First-principles data

At the r2SCAN level, NiCo2O4 (I41/amd) shows a density of states within about 0.4 eV of the Fermi energy of 0.419 states/eV per atom, a spin polarisation near the Fermi level of -99.47 % and a largest local magnetic moment (spin contribution) of 1.542 Bohr magnetons.
According to MVS, A15 Nb3Al (Pm-3n) has a density of states within about 0.4 eV of the Fermi energy of 1.219 states/eV per atom.
According to HISS, a hexagonal Ga6Au3Sr2(10-10) slab (P-62m) (t_film = 20.3 Å) (remark: doubtful: it includes the strain energy of another functional's geometry) has an E_surf of 0.87 J/m^2.
According to HSE06, Ta substituting for Nb (3-fold site) in Nb2CuCS2 (P3m1) (1 in 8) has a density of states within about 0.4 eV of the Fermi energy of 0.208 states/eV per atom.
At the r2SCAN level, tetragonal CuPdCs2Cl6 (I4/mmm) shows a lattice constant a of 7.141 Å and a cell parameter along the c axis of 10.07 Å.
At the r²SCAN-L level, a Lu_Zr center (6-fold site) in hexagonal zirconium monoxide (1/18 substitution) shows a density of states within about 0.4 eV of the Fermi energy of 0.134 states/eV per atom.
At the HSE06 level, a neutral Si vacancy (9-fold site) in HfRh6Si4 (P-6m2) (33-atom cell) shows a density of states within about 0.4 eV of the Fermi energy of 0.305 states/eV per atom.
At the HSE06 level, a neutral Tl-on-Sn antisite in Tl2Cu2SnSe4 (Fmm2) (36-atom cell, from the pure elements) (remark: doubtful: it includes the strain energy of another functional's geometry) shows an energy of formation of 1.38 eV.
According to DD-PBE0, a neutral Va_N center (site 6 of 8) in monoclinic AlGaIn6N8 (Pm) (32-site supercell) (remark: doubtful: the step to a band edge, which was taken from another method's bands, may not hold here) has a calculated E_LUMO − E_HOMO of 0.000 eV.
According to r²SCAN+D3(BJ), monoclinic USb2O6 (C2/m) has a hole conductivity effective mass (directional harmonic mean) of 0.944 m₀.
According to PBEsol, orthorhombic Ru4Co2Ge2Si (Amm2) has a density of states within about 0.4 eV of the Fermi energy of 1.085 states/eV per atom, a spin polarisation near the Fermi level of -31.39 % and a largest local magnetic moment (spin contribution) of 1.508 Bohr magnetons.
According to MS-PBEl, an orthorhombic AlZnTi3(0 1 0) slab (Cmcm) (t_film = 10.3 Å) has a work function of 4.14 eV.
According to SevenNet-0 (machine-learned potential), a cubic HgCs2F6(1 1 0) slab (Fm-3m) (t_film = 12.8 Å) has an E_surf of 0.08 J/m^2.
At the BEEF-vdW level, a rock-salt plutonium monobismuthide(1 1 0) slab (t_film = 8.9 Å) (remark: not the ground state) shows a density of states within about 0.2 eV of the Fermi energy of 4.675 states/eV per atom, a spin polarisation near the Fermi level of 90.08 % and a largest local magnetic moment (spin contribution) of 5.380 Bohr magnetons.
According to PBEsol, trigonal Zn3Cu2AuHf3 (P31m) has a density of states within about 0.4 eV of the Fermi energy of 0.596 states/eV per atom.
According to r2SCAN, tetragonal PtIrGe4 (I4_1/amd) has a volume of 17.6 A^3/atom.
According to LDA, a monoclinic yttrium disulfide(0 1 0) slab (C2/m) (t_film = 8.5 Å) has a valence band maximum below the vacuum level of 5.13 eV.
At the MS2 level, orthorhombic ruthenium diboride (Pmmn) shows a density of states within about 0.4 eV of the Fermi energy of 0.221 states/eV per atom.
At the HSE06 level, a monoclinic disodium cyanamide(0 1 0) slab (C2/m) (t_film = 14.8 Å) shows a calculated E_gap of 3.90 eV.
At the PBEsol level, Co2FeAl (I4/mmm) shows a volume of 11.1 A^3/atom.
According to N12, La4FeNiO8 (C2/m) (remark: doubtful: it includes the strain energy of another functional's geometry) has an E_form of -2.64 eV/atom.
According to PBEsol+DMFT, trigonal V6Ge2P (P31m) has a maximum dynamically screened moment of a d shell in the paramagnetic state of 0.300 Bohr magnetons and an instantaneous d-shell moment (maximum over sites) of 1.893 Bohr magnetons.
At the r2SCAN level, an orthorhombic Pt2MgCa2(1 0 0) slab (Immm) (t_film = 6.4 Å) shows an E_surf of 1.09 J/m^2.
According to HSE06, a neutral Va_Co center in tetragonal Ni2CoMgC (P4/mmm) (30-site supercell, all Δμ = 0 relative to the elemental phases) (remark: doubtful: it includes the strain energy of another functional's geometry) has an energy of formation of 0.52 eV.